DFT results

Within r2SCAN+rVV10, trigonal YGaBr (P-3m1) is found to have a DOS at the Fermi level of 0.18 per eV per atom.
tetragonal RbTl2ZnBr5 (I4/mcm) was studied in r2SCAN+rVV10, where its electron effective mass mn* (density of states) equals 1.1 mₑ, its effective DOS Nc (T = 300 K) equals 2.7e+19 per cm³, its spacing of the two lowest CBs equals 0.14 eV, its effective mass (holes) equals 1.3 mₑ, its DOS effective mass m*_DOS (holes) equals 7.0 mₑ and its VB effective density of states at 300 K equals 4.6e+20 per cm³.